monoclinic hafnium oxide in P21/c, Sn incorporated on the Hf sublattice adjacent to Ti incorporated on the Hf sublattice, charge -1, spin 1/2, about C1 symmetry, nucleus: Ti with 7 O at 2.02 to 2.28 Å, part of the defect and with the most spin by hybrid DFT (HSE06) (remark: transition-metal guests' couplings missed their lab check; the orbital term is left out, and may be large) -> ⁴⁷Ti anisotropic hyperfine coupling b (A∥ = a + 2b) -17.9 MHz
gas-phase reaction ZrCl3(OPh) → ZrCl3 + OPh by a collision-limit estimate on r2SCAN-D4//PBE0-D3(BJ) (remark: not checked against measurements) -> common logarithm of an upper bound on the high-pressure-limit rate constant in s⁻¹ at 200 °C -25.0, common logarithm of an upper bound on the high-pressure-limit rate constant in s⁻¹ at 300 °C -17.3, common logarithm of an upper bound on the high-pressure-limit rate constant in s⁻¹ at 400 °C -11.9
amorphous In-Ga oxide (In:Ga = 1:2), O atom (of those within 4 Å) whose 1s level changes most at an O vacancy (charge 0) by r2SCAN with half a core hole (remark: such values missed their lab check; a learned potential made the glass; some sites may ionize in a larger cell; some sites include a lasting rearrangement of the glass) -> onset energy E_onset of the O K absorption edge at 0.25 Mb (average of 33 site values, 1 eV broadening, calibrated against the measured ZnO peak) 531.88 eV, onset energy E_onset of the O K absorption edge at 0.25 Mb (smallest of 33 site values, 1 eV broadening, calibrated against the measured ZnO peak) 530.24 eV, maximum O K-edge absorption onset over 33 sites (cross-section threshold 0.25 Mb, 1 eV broadening, calibrated to the measured ZnO peak) 532.93 eV, 1σ scatter of the O K-edge XAS onset over 33 sites 0.62 eV, mean O K-edge absorption onset over the 4 sites bonded to 3 Ga (cross-section threshold 0.25 Mb, 1 eV broadening, calibrated to the measured ZnO peak) 532.69 eV, O K-edge XANES onset at 0.25 Mb (mean of the 9 sites with 2 In and 1 Ga nearest neighbours, broadened by 1 eV, energy scale aligned to the measured ZnO peak) 531.53 eV
reaction CH3* → CH2* + H* on Si-terminated TaSi2(10-12) precovered with 7.9 CH3 per nm², slab cell with a surface area of 1.53 nm² by r2SCAN+rVV10//rev-vdW-DF2 (remark: the same calculation in rev-vdW-DF2 missed its lab check on clean surfaces' barriers; the surface itself rearranges; the layer rearranges into a higher form than its reference, and a lower one may exist; the layer has a lower arrangement that the search missed) -> ETS − EIS, with the adsorbed reactant as initial state 0.64 eV
a-In–Ga–Zn–O with cation ratio In:Ga:Zn = 4:1:1, O atom (bonded to 3 In; 3.71 Å from the defect) at interstitial H (charge +1; as a hydroxyl; nearest metals Zn at 2.4 Å, Ga at 2.5 Å, In at 2.6 Å, In at 2.8 Å and In at 2.9 Å) by DFT (r2SCAN) (remark: such values missed their lab check; a learned potential made the glass) -> ¹⁷O C_Q 5.17 MHz, η (EFG) 0.18
monoclinic (P21/c) Hf0.5Zr0.5O2 with Ca on 3.12% of the cation sites, compensating vacancies on 1.56% of the O sites and uncompensated vacancies on 1.56% of the O sites, stress-free, one quasi-random Zr16Hf15CaO62 cell by r2SCAN+rVV10 (remark: not checked against measurements) -> K_VRH 176 GPa, Hill-averaged shear modulus 91 GPa
cubic diamond (carbon), B substitutional adjacent to an O substitutional, charge -2, spin 1/2, about C1 symmetry, nucleus: O with 1 C at 1.34 Å and 1 B at 1.44 Å, part of the defect, 1.99 Å from the atom with the most spin by r2SCAN on HSE06 geometries -> CQ(¹⁷O) -10.4 MHz, Voronoi spin population of the atom 0.115 electrons
bare cubic TaN(100), distorted, S atom (bonded to H and C, and to Ta of the surface) of intact adsorbed BuSH, coverage 0.65 per nm² by r2SCAN ΔSCF on r2SCAN+rVV10 geometries (remark: its lab check passed, but had no case like this; the thin slab distorts; the surface is metastable, as it has a lower form; the slab is probably too thin, so it may be 0.4 eV off) -> S 2p3/2 BE (vs. EF, one-point calibration to experiment) 164.49 eV
In-Zn-O in the amorphous phase (In:Zn at. ratio 5:1), O atom (bonded to 3 In and 1 Zn; 3.70 Å from the defect) at an O vacancy (charge +2; the missing O was bonded to 2 In and 2 Zn; nearest metals Zn at 2.3 Å, In at 2.4 Å, In at 2.4 Å, Zn at 2.7 Å and In at 3.8 Å) by LAK on r2SCAN geometries (remark: such values missed their lab check; a learned potential made the glass; the sign means little, as η is near 1) -> ¹⁷O C_Q -2.89 MHz
amorphous In-Ga-Zn oxide (In:Ga:Zn = 1:4:1), O atom (bonded to 2 Ga and 1 Zn; 2.88 Å from the defect) at an O vacancy with one H 2.5 Å away (charge +1; as H on metal; the missing O was bonded to 3 Ga; the metals nearest to the vacant site are Ga at 1.8 Å, Ga at 2.2 Å, Ga at 2.3 Å, Zn at 2.8 Å and Ga at 3.1 Å) by HSE06 on r2SCAN geometries (remark: such values missed their lab check; a learned potential made the glass) -> ¹⁷O C_Q 5.73 MHz
ruthenium (Ru) in Fm-3m, biaxial tension, εxx = εyy, σzz = 0, z ⊥ (100) by DFT (r2SCAN) (remark: run without spin, though a magnetic state lies lower at the highest stress) -> min. phonon freq. (4% biaxial strain, small-supercell q-points, excl. Γ acoustic modes, imaginary if < 0) 1.79 THz
interstitial H atom near the interface of a SiO2 layer on Si(111), 0.8 Å into the Si from interface 1, bonded to 2 Si at charge +1, bonded to 1 Si at charge -1 by hybrid DFT (HSE06) (remark: one site in one model; shallow levels aren't counted; its depth differs with its charge) -> stable charge state q for EF = EV (Si) 1 e, thermodynamically stable charge state for EF at the Si CBM -1 e